First-principles data

1. C6H12N2S4 (P-1), at 1 GPa: MACE-MPA-0+D3(BJ) (machine-learned potential) (remark: doubtful: it relaxed to a cell whose proportions differ from the given one's by over 8%; without LO-TO splitting) highest-frequency Γ mode without LO–TO splitting 3192 cm^-1
2. B5NPAs3 (Imm2, orthorhombic): PBEsol (remark: doubtful: the gap is so narrow that the bands may be inverted) harmonic mean of the directional hole effective masses 0.277 m₀
3. silicon diselenide (P-3m1, trigonal), under uniaxial strain of -3% in the [11-20] direction: SCAN0 computed VBM–CBM gap 1.7 eV [measured: unstrained SiSe2 (phase not stated): band gap = 2.4 eV]
4. HgZn4S2Te3 (Cm, monoclinic): LDA computed smallest valence-to-conduction band gap at the same k-point 0.403 eV
5. TiS (P-6m2), at 4 GPa: LDA density of electronic states g(E) within roughly 0.2 eV on either side of the Fermi level 0.181 states/eV per atom, mean Fermi velocity ⟨vF⟩ 2.271 10⁵ m/s
6. titania (P6_3/mmc, hexagonal): HSE06 computed smallest valence-to-conduction band gap at the same k-point 4.952 eV [measured: TiO2 (anatase, I41/amd): smallest direct gap = 3.5 eV]
7. Ti2Al2WRu3 (P4mm, tetragonal): SevenNet-0 (machine-learned potential) elastic tensor component C44 62.79 GPa, Voigt-Reuss-Hill Poisson ratio ν_VRH 0.367, polycrystalline P-wave velocity 5.554 km s⁻¹, polycrystalline transverse sound velocity 2.543 km s⁻¹, Debye temperature ΘD from the average sound velocity 348.5 K
8. zinc-blende CdS (F-43m): HSE06 harmonic mean of the directional hole effective masses 0.369 m₀ [measured: CdS (wurtzite, P63mc): hole mass = 0.8 m_e]
9. NbFe3 (Pm-3m), on the lattice of VFe3: PBEsol Debye temperature ΘD from the average sound velocity 561.1 K
10. Cd3ZnS2Se2 (P3m1, trigonal): PBEsol computed VBM–CBM gap 0.6 eV
11. Cu2MgCl4 (Aem2, orthorhombic), under an applied pressure of 1.5 GPa: HSE06 computed VBM–CBM gap 3.0 eV
12. Sn4Se5 (I4/m, tetragonal), shear strain of +1.5% between the [100] and [001] directions: MACE-MPA-0 (machine-learned potential) E(ε) − E(0) 0.214 meV per atom, tangential stress 0.164 GPa
13. Sr2LaNbO6 (C2/m, monoclinic): DD-r²SCANH computed VBM–CBM gap 5.4 eV
14. HfTiRuFe (P4mm, tetragonal): TM ΔEf -0.5 eV per atom
15. RbInAsH (P63mc): LDA bulk modulus B0 34 GPa
16. MnSn3O8 (R-3m, rhombohedral): rev-vdW-DF2 largest on-site spin moment 2.827 Bohr magnetons, optical transition energy (median) 5.168 eV
17. CdPb2ZnO4 (Imm2, orthorhombic): rev-vdW-DF2 atomic volume 19 Å^3/atom
18. Na2BaIrO4 (I-4m2): HSE06 computed VBM–CBM gap 2.2 eV
19. Cd5Zn2Se7 (R3m): SevenNet-0 (machine-learned potential) (remark: without LO-TO splitting) highest-frequency Γ mode without LO–TO splitting 205 cm^-1
20. In4NPSb2 (P3m1, trigonal): PBEsol theoretical density 5.797 g/cc, mean nearest-neighbour distance 2.500 angstrom, unit cell dimension a 4.189 angstrom, cell parameter along the c axis 14.10 angstrom, average of the 4 shortest interatomic distances from the Sb site 2.752 angstrom
21. TaNbSn4 (I422, tetragonal): SevenNet-l3i5 (machine-learned potential) lowest optical-branch frequency at the BZ center (negative for an imaginary mode) 28.56 cm^-1
22. CoCu2 (P-3m1): LDA net spin moment 0.5 μB per atom
23. LiCd2GaS4 (I-4), on the lattice of LiCd2GaSe4: PBEsol bulk modulus B0 27 GPa
24. B20 chromium monosilicide, +1.5% isotropic strain within the (110) plane: PET-OMat-S (machine-learned potential) E(ε) − E(0) 5.998 meV per atom, mean biaxial stress (tension positive) 5.189 GPa